(103) Ni$_8$Pt surface in #71 | DFT (r2SCAN) | surface energy σ 1.92 J/m^2
(001) ReOsGaAl$_2$Si surface in #5 | DFT (r2SCAN) (remark: may be polar) | surface energy σ 2.11 J/m^2
(100) YThB$_5$ surface in #14 | DFT (r2SCAN) | surface energy σ 1.86 J/m^2
(0001) ordered W$_{0.75}$Mo$_{0.25}$Te$_2$ surface in #194 | r²SCAN+rVV10 | surface energy σ 0.20 J/m^2
(110) TlCu$_3$In$_6$SiTe$_{13}$ surface in #1 | r²SCAN+rVV10 (remark: may be polar) | surface energy σ 0.45 J/m^2
MgAuSb in I-4c2, (001) surface | r²SCAN+rVV10 | surface energy σ 0.63 J/m^2
Sc3C4 in P4/mnc, (110) surface | DFT (r2SCAN) | surface energy σ 1.77 J/m^2
Hf4Zr6Ir9AuGe2Sb8 in Cm, (100) surface | r²SCAN+rVV10 (remark: may be polar) | surface energy σ 1.98 J/m^2
Cu2MgIn2S5 in Cm, (71-2) surface | DFT (r2SCAN) | surface energy σ 0.57 J/m^2
(10$\bar{2}$) Bi$_2$Ti$_2$O$_7$ surface in #9 | DFT (r2SCAN) | surface energy σ 0.85 J/m^2
(02$\bar{2}$1) Mn$_3$FeSi$_4$ surface in #146 | DFT (r2SCAN) | surface energy σ 2.04 J/m^2
(110) BeZnSb$_4$ surface in #76 | DFT (r2SCAN) | surface energy σ 0.65 J/m^2